We ran PET-OMAD-S (machine-learned potential) on Cs<sub>2</sub>AgRhCl<sub>6</sub> (P-3m1) ((10-10) biaxial strain, ε = +2%) and found that its total energy per atom referenced to zero strain is 1.395 meV atom⁻¹ and its mean in-plane stress σ<sub>∥</sub> (positive = tensile) is 0.373 GPa.
When SrTe (P6<sub>3</sub>/mmc) (uniaxial strain ε = -2.4% along [11-20]) is calculated with DFT-r2SCAN, the total energy per atom referenced to zero strain is 3.332 meV atom⁻¹ and the σ (uniaxial, tension positive) is -1.135 GPa.
When Ca4AsP11 (P1) (+2% biaxial strain in the (100) plane) is calculated with MACE-MPA-0 (machine-learned potential), the total energy per atom referenced to zero strain is 3.313 meV atom⁻¹ and the mean in-plane stress σ<sub>∥</sub> (positive = tensile) is 1.170 GPa.
We ran DFT-HSE06 on Cu<sub>2</sub>HgSnSe<sub>3</sub>Te (Cm) ((010) biaxial strain, ε = -1%) and found that its total energy per atom referenced to zero strain is 1.586 meV atom⁻¹ and its mean in-plane stress σ<sub>∥</sub> (positive = tensile) is -0.971 GPa.
When AgSnGaF<sub>6</sub> (P312) ((11-20) biaxial strain, ε = -3%) is calculated with DFT-r2SCAN, the total energy per atom referenced to zero strain is -1.443 meV atom⁻¹ and the mean in-plane stress σ<sub>∥</sub> (positive = tensile) is 0.260 GPa.
When ZrSiO<sub>4</sub> (I4<sub>1</sub>/amd) ((110) biaxial strain, ε = +2%) is calculated with PET-OMat-S+D3(BJ) (machine-learned potential), the total energy per atom referenced to zero strain is 8.189 meV atom⁻¹ and the mean in-plane stress σ<sub>∥</sub> (positive = tensile) is 5.863 GPa.
We ran DFT-r2SCAN on baddeleyite-type TiO<sub>2</sub> ((001) biaxial strain, ε = -1.5%) and found that its total energy per atom referenced to zero strain is 5.971 meV atom⁻¹ and its mean in-plane stress σ<sub>∥</sub> (positive = tensile) is -6.748 GPa.
When macedonite (PbTiO<sub>3</sub>) (uniaxial strain ε = -0.75% along [110]) is calculated with DFT-r2SCAN, the total energy per atom referenced to zero strain is 0.138 meV atom⁻¹ and the σ (uniaxial, tension positive) is -0.937 GPa.
When CsKNa<sub>2</sub>Te<sub>2</sub> (P4mm) ((110) biaxial strain, ε = -1.2%) is calculated with PET-OMat-S (machine-learned potential), the total energy per atom referenced to zero strain is 1.067 meV atom⁻¹ and the mean in-plane stress σ<sub>∥</sub> (positive = tensile) is -0.370 GPa.
When HgB<sub>2</sub>C<sub>8</sub>N<sub>8</sub> (P-3m1) ((0001) biaxial strain, ε = +3%) is calculated with PET-MAD-S 1.6+D3(BJ) (machine-learned potential), the total energy per atom referenced to zero strain is 3.530 meV atom⁻¹ and the mean in-plane stress σ<sub>∥</sub> (positive = tensile) is 1.203 GPa.
We ran r2SCAN+rVV10 on tetragonal SrTiO3 (I4/mcm) (+1.2% shear strain between [110] and [001]) and found that its total energy per atom referenced to zero strain is 0.542 meV atom⁻¹ and its shear component of the stress tensor is 1.254 GPa.
When CoSb2-type IrN<sub>2</sub> ((010) in-plane biaxial strain of +2.4%, no out-of-plane cell relaxation) is calculated with r2SCAN+D3(BJ)-ATM, the total energy per atom referenced to zero strain is 29.83 meV atom⁻¹ and the mean in-plane stress σ<sub>∥</sub> (positive = tensile) is 20.49 GPa.
We ran r2SCAN+D3(BJ)+SOC on CdHgZn<sub>2</sub>Se<sub>4</sub> (P3m1) ([11-20], [1-100] shear strain component = +2.25%) and found that its total energy per atom referenced to zero strain is 0.727 meV atom⁻¹ and its shear component of the stress tensor is 0.408 GPa.
We ran DFT-PBEsol on ordered Ge<sub>0.5</sub>Si<sub>0.5</sub>C (P-4m2) ((001) biaxial strain, ε = -1.2%) and found that its total energy per atom referenced to zero strain is 4.106 meV atom⁻¹ and its mean in-plane stress σ<sub>∥</sub> (positive = tensile) is -4.959 GPa.
When MnIr<sub>2</sub> (Cmmm) (uniaxial strain ε = +3.6% along [010]) is calculated with DFT-r2SCAN (remark: doubtful: two programs disagree under PBEsol), the total energy per atom referenced to zero strain is 16.07 meV atom⁻¹ and the σ (uniaxial, tension positive) is 10.15 GPa.
We ran mBEEF on β-cristobalite SiO2 (I-42d) (+2% uniaxial strain along [100]) and found that its total energy per atom referenced to zero strain is 0.949 meV atom⁻¹ and its σ (uniaxial, tension positive) is 1.486 GPa.